Calculated properties

[rev-vdW-DF2] the reaction CH3C* → CH3* + C* on Sc/Si-terminated ScSi(010) (axes c < a < b) (remark: this method missed its lab check): intrinsic activation energy of the surface step, from the adsorbed reactant = 1.50 eV
[PBE0-D3(BJ) on r²SCAN+rVV10 geometries] PSG with a cation fraction P/(P + Si) of 1/9 (model Si32P4O74), one Cl2 molecule, at the bottleneck of one simulation cell, within a ring of 8 Si, 1 P and 9 O, centered 2.17 Å from the nearest atom of the unperturbed glass, shortest contact Cl···O 2.72 Å (remark: not checked against measurements; the glass is a bond-switching model): activation energy of permeability (peak of the lowest-barrier path across the glass, gas-phase reference) = 1.21 eV, diffusion barrier (highest point on the lowest-barrier path through the glass, relative to the lowest-energy site) = 1.59 eV
[HSE] Cl on S's site beside a vacancy of S across the layer in free-standing monolayer 2H-WS2: equilibrium charge state at midgap = 0.00 e, q_max (stable charge states) = 1 e, minimum stable defect charge q_min = -1 e
[B2GP-PLYP-D3(BJ)//ωB97X-D3(BJ)] removal of one chlorine atom from an isolated MgClI molecule to leave MgI (remark: not checked against measurements): 0 K bond dissociation energy = 4.61 eV